Calculated properties

* CoPd3Pt3 (space group R3m), no spin: r2SCAN meta-GGA theoretical Eg 0.00 eV